Simulation summary

formula & case & functional & remark & thermodynamic transition level 0/-1 above the valence band edge for -2% biaxial strain on (001), in the most stable defect orientation [eV] & Fermi level above EV at which the stable charge state changes between 0 and -1, for the lowest-energy defect orientation at -1% strain under uniaxial stress along [110] [eV] \\
\hline
Si & nitrogen-vacancy complex, most stable configuration of each charge state & HSE & the spin is unsure; it may have changed its form & 0.596 & 0.694 \\